DFT results

Q: What does LAK give for AgInTe2 (P-421m) (fixed YAgTe2 cell) (remark: doubtful)?
A: The DOS within ~0.2 eV of E_F is 0.207 states/eV per atom.